DFT results

GaAs, doped with 10^19.3 cm⁻³ Zn, grown at 600 °C with anion share 0.2 and 10^−1 bar of hydrogen, annealed at 400 °C was studied in our DFT code (r²SCAN), where its log10 of the holes per cm³ equals 19.30 and its supersaturation equals -0.208 eV.
Within our DFT code (r²SCAN), Si with 28% Ge, doped with 10^19.5 cm⁻³ Ga, grown at 700 °C is found to have a log10 of the holes per cm³ of 19.50, an acceptor level of 0.0310 eV and a supersaturation of -0.264 eV.
InP doped to 10^17 cm⁻³ with magnesium and grown at 700 °C with the anion chemical potential a fraction 0.7 of the way from the anion-poor to the anion-rich limit was studied in our DFT code (r²SCAN), where its log10 of the holes per cm³ equals 16.98 and its supersaturation equals -0.651 eV.
Within VASP (PBEsol with hybrid band edges), niobium-doped MoSe2 containing 50 mol% MoTe2, with a dopant concentration of 10^15.3 cm⁻³, after growth in 10^−0.5 bar of hydrogen at 675 °C and anion share 0.6 followed by annealing at 650 °C is found to have a log10 of the holes per cm³ of 15.29, an acceptor level of 0.128 eV, a log10 of the solubility per cm³ of 20.90 and a supersaturation of -1.49 eV.